| Formula | Space group | Method | Calculated E_g [eV] |
|---|---|---|---|
| PbSnSSe | No. 11 | DFT-HSE06 | 0.9 |